First-principles data

We ran ωB97M-V/SMD//B3LYP-D4 on the third transition state in the aqueous cleavage of the Si-O bond of Si(NH2)(OH)2-OSiH3 (a cluster model of silicon oxynitride) by H3PO4 with H3O⁺ (3 further explicit waters, etchant at 1 mol/L, its parts already together, associative path; at this point: H transfer) and found that its Si-O Wiberg bond order (bond to the leaving group) is 0.61, its intrinsic atomic orbital charge on the central Si is 1.82 e and its intrinsic atomic orbital charge on the leaving O is -1.04 e.

We ran G0W0@ωB97X-D3(BJ)//ωB97X-D3(BJ) on gaseous IrMe(CO)3 (name: tricarbonyl(methyl)iridium) (remark: not checked against measurements) and found that its binding energy of occupied level 7 (counted from the highest, with levels of like energy grouped) is 13.6 eV, its binding energy of occupied level 8 (counted from the highest, with levels of like energy grouped) is 15.2 eV, its binding energy of occupied level 9 (counted from the highest, with levels of like energy grouped) is 16.0 eV, its binding energy of occupied level 10 (counted from the highest, with levels of like energy grouped) is 16.5 eV, its binding energy of occupied level 11 (counted from the highest, with levels of like energy grouped) is 16.8 eV and its binding energy of occupied level 12 (counted from the highest, with levels of like energy grouped) is 17.7 eV.

When a S interstitial in Ru (P63/mmc) (p(H2S) = p(H2) = 1 bar, assuming no compound formation) is calculated with r2SCAN meta-GGA (remark: not checked against measurements; the small cell strains the interstitial, raising its energy), the log10 of the solubility in S atoms per host atom (100 °C) is -59.4, the log10 of the solubility in S atoms per host atom (400 °C) is -34.3 and the log10 of the solubility in S atoms per host atom (800 °C) is -22.6.

When carbon trapped by the aluminum vacancy in Ti2AlN (P63/mmc) (C adjacent to 3 Ti and 2 Al) is calculated with r2SCAN+rVV10 on rescaled r2SCAN geometries (remark: not checked against measurements; the lowest interstitial has a host atom off its site, which may take a high barrier to reach; in the undisturbed crystal it would dissolve less, bind to vacancies more strongly and perhaps move faster; a site further from the vacancy may bind it more), the binding energy of interstitial C to the vacancy (positive if they attract, without zero-point energy) is -0.05 eV and the binding energy of interstitial C to the vacancy (positive if they attract, with zero-point energy from r2SCAN) is -0.01 eV.

When the transition state of the gas-phase ligand exchange Hf(N(CH3)2)3Cp + AlH3 → HfH(N(CH3)2)3 + AlH2Cp (reaction step 1 of 2 on the singlet potential energy surface) is calculated with ωB97X-D3(BJ), the Al-C distance (bond that the reaction forms) is 2.19 Å and the Al-C Mayer bond order (bond that the reaction forms) is 0.53.

When aqueous-phase scission of the silicon–oxygen bond in SiF3-OSiH3 (a molecular model for SiO2) by HF (6 additional explicit water molecules, 1 M etchant, associative mechanism) is calculated with ωB97M-V/SMD//B3LYP-D4 (remark: this method missed its lab check; rough, as its top isn't a saddle), the gas-phase electronic part of the Gibbs energy barrier at 25 °C is -28.4 kJ/mol, the continuum solvation part of the Gibbs energy barrier at 25 °C is -0.6 kJ/mol, the zero-point part of the Gibbs energy barrier at 25 °C is 7.4 kJ/mol, the thermal enthalpy part of the Gibbs energy barrier at 25 °C is 1.1 kJ/mol and the entropic (-TΔS) part of the Gibbs energy barrier at 25 °C is 52.5 kJ/mol.

We ran r2SCAN ΔSCF on a-InGaZnO (In:Ga:Zn = 2:3:1) (quenched sample no. 8, free of defects) (remark: such values missed their lab check; a learned potential made the glass) and found that its change in the mean binding-energy difference O 1s less In 3d (relative to crystalline In2O3) is 0.21 eV, its change in the mean binding-energy difference O 1s less Ga 2p (relative to crystalline β-Ga2O3) is -0.15 eV and its change in the mean binding-energy difference O 1s less Zn 2p (relative to crystalline ZnO) is -0.16 eV.

When R3m-phase InGaZnO4 doped on the Zn site at La/(La + Zn) = 11.1 at.% (1.4×10²¹ La atoms/cm³) (layered Ga/Zn ordering, periodically repeated neutral impurities, r2SCAN lattice of the pure host crystal, spin-orbit coupling not included) is calculated with TASK on r2SCAN geometries (remark: not checked against measurements), the Fermi level above the conduction band edge (undoped host with as many electrons in jellium) is 1.262 eV.

We ran PBE0-D3(BJ)/SMD//B3LYP-D4 on the solution-phase Si-Si bond oxidation of Si(OH)3-Si(SiH3)3 (Si cluster model, oxidizer: H2O2, solvent: water) (stepwise oxidation mechanism, 3 additional explicit waters, etchant concentration 1 mol/L) (remark: this method missed its lab check) and found that its Gibbs energy barrier at 25 °C (largest rise from the reactants or any minimum reached first) is 80.4 kJ/mol and its log10 of the Eyring rate per bond in s⁻¹ (25 °C, 1 mol/L of etchant) is -1.3.

When the aqueous cleavage of the Si-As bond of SiH2(OH)-AsH2 (a cluster model of arsenic-doped silicon) by HF with H3O⁺ (explicit solvation by 3 extra waters, 1 molar etchant in preassociated form, associative channel) is calculated with PBE0-D3(BJ)/SMD//B3LYP-D4 (remark: this method missed its lab check; the change with temperature is unreliable), the log10 of the Eyring rate per bond in s⁻¹ (80 °C, 1 mol/L of preassociated etchant) is 3.6.

We ran ωB97X-D3(BJ) on the gas-phase ligand exchange Rh(Me-amd)(CO)2 + SiH3N(CH3)2 → Rh(N(CH3)2)(CO)2 + SiH3N(C(CH3)(NCH3))(CH3) (Me-amd: N,N'-dimethylacetamidinate) and found that its transition-state entropy at 298 K and 1 bar (relative to the separated reactants, singlet path, step 1 of 2) is -213.3 J/(mol K) and its zero-point contribution to the transition-state enthalpy (relative to the separated reactants, singlet path, step 1 of 2) is 7.5 kJ/mol.

When the reaction TiCl4* + Al* → TiCl3* + AlCl* on Al-terminated γ-TiAl(110) precovered with 17.5 Al per nm² (slab area 1.37 × 10⁻¹⁴ cm² per cell) is calculated with RPBE//rev-vdW-DF2 (remark: the barrier may be too low, as DFT didn't follow the whole path; DFT didn't follow the whole path), the activation barrier from the separately adsorbed reactants is 0.10 eV.

When As_Ga near the Al2O3/In0.5Ga0.5As(001) interface with As termination of the In0.5Ga0.5As (interface 2 (lower, As-terminated In0.5Ga0.5As (001) vs Al2O3), 5.4 Å into In0.5Ga0.5As, site with 4 As bonds) is calculated with HSE06 hybrid DFT (remark: one site in one model), the net spin moment (charge state +2) is 0.00 μB, the length of the As atom's shortest bond, to As (charge state +2) is 2.491 Å and the intrinsic atomic orbital (IAO) charge of the As atom (charge state +2) is 0.32 e.

We ran r2SCAN meta-GGA on LiF (Fm-3m) (stretched along [111], otherwise unconstrained) (remark: past the first instability in r2SCAN) and found that its stiffness of the softest long-wavelength acoustic wave (at 17.5% tensile strain) is -4.9 GPa, its stiffness of the softest long-wavelength acoustic wave (at 20% tensile strain) is -7.6 GPa, its stiffness of the softest long-wavelength acoustic wave (at 22.5% tensile strain) is -14.4 GPa, its stiffness of the softest long-wavelength acoustic wave (at 25% tensile strain) is -19.0 GPa and its stiffness of the softest long-wavelength acoustic wave (at 40% tensile strain) is -39.4 GPa.

When a Si dangling bond with N_3 back-bonding and an added S, near the SiO2-on-Si3N4 interface (a-Si3N4 side of interface 1, d = 6.8 Å) is calculated with HSE06 hybrid DFT (remark: one site in one model; a metastable level; the glass itself may hold the carrier; a lower structure may be missing; the passivant also bonds to other atoms; the passivant doesn't stay bonded at the defect; the defect moves or rebonds away from this site; its rebonding leaves an atom further out short of a bond; this method missed its lab check), the transition level above valence band of amorphous Si3N4 (+3/+2) is 0.93 eV.

We ran rev-vdW-DF2//r2SCAN+rVV10 on the reaction OH* + CF3COOH → O2CCF3* + H2O (surface group's replacement) on hydroxylated MgO(111) (bridging OH coverage 13.1 nm⁻²) (slab model with a 0.91 nm² lateral cell) (remark: not checked against measurements; a barrierless path may exist; a higher saddle may lie on the way; a lower path may exist; the saddle covers only a later part of the step; the saddle covers only part of the step; the saddle may be that of another motion) and found that its reverse barrier (largest rise from a minimum to a saddle) is 0.89 eV.

When As on N's site next to Mn on Ga's site in wurtzite GaN (P63mc) (charge +1, spin 3/2, about Cs symmetry, nucleus: Ga with 4 N at 1.92 to 1.98 Å, 2.88 Å from the atom with the most spin) is calculated with DD-PBE0 on HSE06 geometries, the quadrupole coupling eQVzz/h of ⁶⁹Ga is 16.6 MHz and the net spin on the atom (in its Voronoi cell) is 0.004 electrons.

We ran harmonic transition-state theory on r2SCAN+rVV10//rev-vdW-DF2 on CH3NH2* dissociating to CH3NH* + H* on Al/Cu-terminated η2-CuAl(001) (b < c < a) (remark: the same calculation in rev-vdW-DF2 missed its lab check on barriers) and found that its log10 of the forward rate constant in s⁻¹ (200 °C) is 2.2, its log10 of the forward rate constant in s⁻¹ (300 °C) is 4.1, its log10 of the forward rate constant in s⁻¹ (400 °C) is 5.4, its log10 of the backward rate constant in s⁻¹ (300 °C, per site at unit coverages) is 2.8 and its log10 of the reaction probability per collision from the gas (300 °C) is -0.4.

We ran PBEsol ΔSCF on HSE06 geometries on a Zr atom (bonded to 6 O at 1.98 to 2.30 Å; 2.4 Å from the defect's centre; 3.2 Å into the amorphous Hf0.5Zr0.5O2 from the SiO2/Hf0.5Zr0.5O2 interface nearest the channel's lower face) at an O vacancy (charge +2; 0.9 Å into the amorphous Hf0.5Zr0.5O2 from the SiO2/Hf0.5Zr0.5O2 interface nearest the channel's lower face) in a stack of Hf0.5Zr0.5O2 on Si(001) with an interfacial SiO2 layer (remark: atoms' shifts narrowly missed their lab check; one small model of the interface; includes a wider rearrangement of the stack; atoms move off their sites; without the defect, a final state kept from drawing electrons into an empty level; a final state kept from drawing electrons into an empty level) and found that its core-level Zr 3d binding-energy shift (relative to the same atom without the defect) is -0.07 eV, its initial-state part of the Zr 3d shift (relative to the same atom without the defect) is -0.07 eV and its final-state (screening) part of the Zr 3d shift (relative to the same atom without the defect) is 0.00 eV.

When the gas-phase protolysis RhF6 + HN(CH3)2 → Rh(N(CH3)2)F5 + HF is calculated with PW6B95-D3(BJ)//ωB97X-D3(BJ) (remark: the same calculation in ωB97M-V missed its lab check on activation energies; spin-contaminated), the activation enthalpy at 298 K (from separated reactants, doublet path) is -119.2 kJ/mol.

We ran rev-vdW-DF2 on the dissociation of adsorbed MoOCl3 into adsorbed MoOCl2 and Cl on Si-precovered Mo(110) (10.7 Si atoms per nm²) (slab area 1.12 × 10⁻¹⁴ cm² per cell) (remark: this method missed its lab check on clean surfaces' barriers) and found that its energy of the transition state relative to the gas-phase reactant is -2.14 eV and its energy of the transition state less that on the clean surface, both relative to the gas is 3.02 eV.

When a C atom (bonded to H and 2 C; one of 4 alike) of intact adsorbed benzotriazole on amorphous Al2O3 with 7.2 OH per nm² (coverage 0.90 per nm²) is calculated with PBEsol ΔSCF on r2SCAN+rVV10 geometries (remark: not checked against measurements; one small patch, and a learned potential made the glass; the surface is metastable, as it has a lower form), the core-level C 1s binding-energy shift (relative to C bonded to H and 2 C in gaseous benzotriazole, a mean over 4 such atoms) is -0.09 eV.

We ran r2SCAN+rVV10 on rev-vdW-DF2 geometries on an ordered monolayer of the amine C8H19N (R-NH2 → RNH2*, R = octyl) on (110) face of bare tantalum (remark: this kind of calculation missed its lab check) and found that its packing density with the lowest energy per molecule (out of 3.72, 4.35 and 5.21) is 3.72 molecules/nm².

When a-Si3N4 with F and NH in a rearranged structure, after HF adsorption at 0.9 per nm² (periodic surface cell, 1.16 nm² in area) is calculated with r2SCAN+rVV10 (remark: a rebuilt layer, which a real surface needn't reach; from a provisional projection; one patch of a glass that a learned potential made), the mean ICOHP of the intact back bonds to N before the modification (surface Si bonded to 1 F of the added atoms) is -7.52 eV and the mean ICOHP of the intact back bonds to N after the modification (surface Si bonded to 1 F of the added atoms) is -8.15 eV.

We ran RPBE on rescaled r2SCAN geometries on a free-standing 1.01 nm thick (110) film of Nb3Al (Pm-3n) (11 atomic layers, both faces Nb-terminated and cut 0.92 Å above the next Al layer, 300 K, current along [001]) (remark: not checked against measurements; functionals differ widely on its moments) and found that its ballistic conductance per width is 7.01 G₀/nm, its ballistic conductance per cross-sectional area is 0.532 ×10¹⁵ S/m², its ratio to the bulk's ballistic conductance per area is 0.554 and its ratio to the bulk's conductivity (at the same constant relaxation time) is 0.368.

We ran r2SCAN with a full core hole on an O atom (neighbours Ga at 1.85 Å (which has 5 O), In at 2.16 Å (6 O), In at 2.23 Å (6 O)) in a-InGaZnO (In:Ga:Zn = 3:2:1) (defect-free, melt-quenched sample 3, broadened by 1 eV, energy scale aligned to the experimental peak of ZnO) (remark: such values missed their lab check; a learned potential made the glass) and found that its onset of the O K-edge absorption (where the cross-section reaches 0.25 Mb) is 531.52 eV, its centroid of the O K-edge absorption (over 528 to 548 eV) is 538.37 eV, its peak energy of the O K-edge absorption (1st of 5 peaks) is 532.7 eV, its peak energy of the O K-edge absorption (2nd of 5 peaks) is 534.6 eV, its peak energy of the O K-edge absorption (3rd of 5 peaks) is 536.6 eV and its peak energy of the O K-edge absorption (4th of 5 peaks) is 539.6 eV.

We ran PBEsol ΔSCF on r2SCAN+rVV10 geometries on an F atom (bonded to Mo; one of 3 alike) of intact adsorbed MoF6 on am-HfO2 with a surface F concentration of 6.7 at./nm² (coverage 0.84 × 10¹⁴ cm⁻²) (remark: not checked against measurements; one small patch, and a learned potential made the glass; the surface is metastable, as it has a lower form; a bond of the surface opens; less sure, as electrons probably drifted into a level that the hole pulls down) and found that its core-level F 1s binding-energy shift (relative to F bonded to Mo in gaseous MoF6) is -2.49 eV.

When an In atom (bonded to 6 O at 2.10 to 2.32 Å) in amorphous In-Ga oxide (In:Ga = 3:1) (defect-free, quenched sample 8) is calculated with r2SCAN meta-GGA (remark: such values missed their lab check, which had only other elements; a learned potential made the glass), the quadrupole coupling C_Q of ¹¹⁵In is 183 MHz and the field-gradient asymmetry η is 0.63.

When a K interstitial paired with C at the Si position in α-quartz SiO2 (P3221) (charge 0, spin 1/2, about C1 symmetry, nucleus: K with 7 O at 2.35 to 2.80 Å and 1 C at 3.04 Å, part of the defect, 3.04 Å from the atom with the most spin) is calculated with HSE06 hybrid DFT, the quadrupole coupling eQVzz/h of ³⁹K is -5.88 MHz, the field-gradient asymmetry η is 0.36, the net spin on the atom (in its Voronoi cell) is 0.003 electrons and the net s spin on the atom (in its PAW sphere) is 0.001 electrons.

We ran PBEsol on r2SCAN geometries on a single interstitial Au atom in a-Ru70Ta30 (largest interstitial voids as initial sites, relaxed, arithmetic mean over sites) (remark: not checked against measurements; a learned potential made the glass) and found that its solution energy (against bulk Au) is 0.40 eV and its solution energy at the easiest hop's saddle (against bulk Au) is 2.44 eV.

When Ni(acac)2 adsorbed on Ni/Si-terminated NiSi(111) precovered with 2.6 H per nm² (1.54 nm² cell, acac: acetylacetonate) is calculated with RPBE//rev-vdW-DF2 (remark: the same calculation in rev-vdW-DF2 missed its lab check on clean surfaces), the adsorption energy (negative if bound) is 0.10 eV.

When Pca21-phase Hf0.5Zr0.5O2 with strontium on 3.12% of its cation sites, 1.56% of its O sites vacant to compensate and a further 1.56% vacant without compensation (zero stress, single Zr16Hf15SrO62 SQS, homogeneous polarization switching via the tetragonal phase) is calculated with r2SCAN meta-GGA (remark: not checked against measurements), the switching barrier is 53.9 meV per formula unit, the energy of the reversed state relative to the start, with the dopants left in place is 30.0 meV per formula unit and the spontaneous polarization (half the charge switched along c) is 46.3 μC/cm².